{"compound": "monoclinic CaPb₃Ge₂O₈", "space_group": "#5", "system": "-1% strain applied along the [010] axis", "method": "HSE06 hybrid DFT", "calculated smallest direct gap [eV]": 4.126, "directional harmonic mean hole mass ⟨1/mh*⟩⁻¹ [m₀]": 1.522, "E_strain [meV atom⁻¹]": 0.476, "uniaxial stress (tension positive) [GPa]": -0.997}
{"compound": "cubic Au₃SO₄F", "space_group": "#215", "method": "GGA-PBEsol", "lowest zone-centre optic mode frequency (negative when imaginary) [cm^-1]": -56.78}
{"compound": "tetragonal Sr₃TiGeO₇", "space_group": "#107", "method": "HLE17", "calculated smallest direct gap [eV]": 2.450}
{"compound": "trigonal PbGe₁₄Si", "space_group": "#156", "method": "r2SCAN meta-GGA", "calculated E_gap [eV]": 0.00}
{"compound": "TiAl5TaCr2", "space_group": "Cm", "method": "PET-OMat-S (machine-learned potential)", "lowest zone-centre optic mode frequency (negative when imaginary) [cm^-1]": 116.5}
{"compound": "rhombohedral InLaS₂", "space_group": "#166", "method": "r²SCAN+D3(BJ)", "density of states within about 0.2 eV of the Fermi energy [states/eV per atom]": 0.380, "average vF [10⁵ m/s]": 5.148}
{"compound": "tetragonal MnCoNi₂Al₄", "space_group": "#123", "method": "GGA-PBEsol", "C33 [GPa]": 277.1, "C44 [GPa]": 132.1, "Poisson's ratio νH in the Hill approximation": 0.260, "longitudinal sound speed in the polycrystalline material [km/s]": 7.251, "speed of sound (shear waves, polycrystal) [km/s]": 4.127, "Debye temperature from elastic constants [K]": 602.5}
{"compound": "PbFI", "system": "sheet", "method": "GGA-PBEsol", "lowest zone-centre optic mode frequency (negative when imaginary) [cm^-1]": 38.49}
{"compound": "monoclinic CsCr₅Se₈", "space_group": "#12", "system": "under 1.5 GPa", "method": "r2SCAN meta-GGA", "a-axis length [Å]": 18.86, "cell length b [Å]": 3.668, "unit-cell edge length c [Å]": 9.112, "mass per unit volume [g/cm3]": 5.573, "average distance from each atom to its closest neighbor [Å]": 2.573, "shortest Cr–X distance (X in the first shell) [Å]": 2.471}
{"compound": "Au2CoGeS4", "space_group": "Pmn21", "system": "spins ferromagnetic", "method": "r2SCAN meta-GGA", "formation energy from the elements [eV/atom]": -0.22}
{"compound": "trigonal TiW₃S₄Se₄", "space_group": "#156", "method": "HSE06+D3(BJ)", "remark": "doubtful", "calculated smallest direct gap [eV]": 1.337}
{"compound": "cubic CrIn₁₂", "space_group": "#204", "method": "r2SCAN meta-GGA", "remark": "not the ground state", "C44 [GPa]": 9.56, "largest single-site spin moment (m_max) [Bohr magnetons]": 4.085, "Poisson's ratio νH in the Hill approximation": 0.394, "longitudinal sound speed in the polycrystalline material [km/s]": 2.790, "speed of sound (shear waves, polycrystal) [km/s]": 1.166, "Debye temperature from elastic constants [K]": 134.3}
{"compound": "MnAu4Mg3", "space_group": "I4/mmm", "method": "LDA (VWN)", "density of states within about 0.2 eV of the Fermi energy [states/eV per atom]": 0.355, "electron spin polarization in an energy window around EF [%]": -15.95, "largest single-site spin moment (m_max) [Bohr magnetons]": 3.799}
{"compound": "Na3LuCl6", "space_group": "R-3", "method": "DD-RSH-CAM", "calculated smallest direct gap [eV]": 8.881}
{"compound": "monoclinic AgZnGaSe₃", "space_group": "#8", "method": "r2SCAN meta-GGA", "volume per atom [Å^3/atom]": 24.2}
{"compound": "PbTi2HfO6", "space_group": "Fm-3m", "system": "at 8 GPa", "method": "PBEsol+SOC", "remark": "doubtful", "magnetic moment [μB/atom]": 0.10}
{"compound": "monoclinic Ga₃In₃P₂Sb₄", "space_group": "#8", "system": "biaxially strained by +3% in the (001) plane", "method": "HSE06 hybrid DFT", "calculated E_gap [eV]": 0.27}
{"compound": "triclinic C₁₀H₁₀Cl₂CdN₆O₂", "space_group": "#2", "method": "rVV10", "volume per atom [Å^3/atom]": 10.7}
{"compound": "monoclinic Cd₃Zn₃SeTe₅", "space_group": "#10", "method": "MS-PBEl", "calculated E_gap [eV]": 0.00}
{"compound": "Pb2ZnSnTe4", "space_group": "P4/mmm", "system": "at 1 GPa", "method": "SOGGA", "volume per atom [Å^3/atom]": 29.3}
{"compound": "orthorhombic ordered In₀.₇₅Ga₀.₂₅As₀.₅Sb₀.₅", "space_group": "#25", "system": "biaxially strained by +3% in the (001) plane", "method": "r2SCAN meta-GGA", "volume per atom [Å^3/atom]": 31.0}
{"compound": "tetragonal TlAlPo₂", "space_group": "#140", "system": "biaxially strained by +1.5% in the (001) plane", "method": "GGA-PBEsol", "median optical transition energy E_med [eV]": 2.710, "E_strain [meV atom⁻¹]": 1.839, "average in-plane stress (σxx + σyy)/2 (tensile > 0) [GPa]": 0.643}
{"compound": "tetragonal Ti₃Fe₂Ag", "space_group": "#123", "method": "GGA-PBEsol", "C33 [GPa]": 213.7, "C44 [GPa]": 68.56, "Poisson's ratio νH in the Hill approximation": 0.319, "longitudinal sound speed in the polycrystalline material [km/s]": 5.887, "speed of sound (shear waves, polycrystal) [km/s]": 3.038, "Debye temperature from elastic constants [K]": 422.0}
{"compound": "Lu2CrAlO6", "space_group": "P4/mmm", "method": "r2SCAN meta-GGA", "remark": "not the ground state", "directional harmonic mean hole mass ⟨1/mh*⟩⁻¹ [m₀]": 1.526, "G_VRH [GPa]": 125.9, "polycrystalline Young's modulus (Hill) [GPa]": 317.6, "C11 [GPa]": 387.1, "C12 [GPa]": 173.5, "C13 [GPa]": 105.0}
{"compound": "trigonal Ru₆PtNi₂", "space_group": "#164", "method": "GGA-PBEsol", "volume per atom [Å^3/atom]": 13.1}
{"compound": "trigonal BeCd₅Te₆", "space_group": "#156", "system": "+2.4% biaxial strain parallel to (11-20), zero out-of-plane strain", "method": "HSE06 hybrid DFT", "calculated E_gap [eV]": 1.43}
{"compound": "rhombohedral CaBi₂ZrO₆", "space_group": "#146", "method": "HSE06 hybrid DFT", "calculated E_gap [eV]": 4.29}
{"compound": "tetragonal VFe", "space_group": "#123", "method": "v2-sregTM", "remark": "doubtful", "density of states within about 0.2 eV of the Fermi energy [states/eV per atom]": 1.046, "average vF [10⁵ m/s]": 3.195, "electron spin polarization in an energy window around EF [%]": 56.11, "largest single-site spin moment (m_max) [Bohr magnetons]": 1.650, "measured": "VFe (CsCl type, ordered, Pm-3m): ordered moment = 1.14 μB (for Fe, approximate, derived from sublattice moments of 80% ordered sample)"}
{"compound": "triclinic C₉H₁₁NS₃", "space_group": "#1", "method": "HSEsol", "calculated E_gap [eV]": 3.82}
{"compound": "TiCu3", "space_group": "Pm-3m", "method": "HISS", "remark": "doubtful", "volume per atom [Å^3/atom]": 13.9}
{"compound": "tetragonal NbSi₅C₆", "space_group": "#115", "method": "PET-MAD-S 1.6 (machine-learned potential)", "G_VRH [GPa]": 116.3, "polycrystalline Young's modulus (Hill) [GPa]": 291.1, "C11 [GPa]": 408.9, "C12 [GPa]": 19.81, "C13 [GPa]": 140.0, "C33 [GPa]": 344.5}
{"compound": "V4ZnC2As", "space_group": "P-6m2", "system": "+1.5% uniaxial strain along [11-20]", "method": "r²SCAN+D3(BJ)-ATM", "density of states within about 0.2 eV of the Fermi energy [states/eV per atom]": 0.511, "E_strain [meV atom⁻¹]": 2.351, "uniaxial stress (tension positive) [GPa]": 4.145}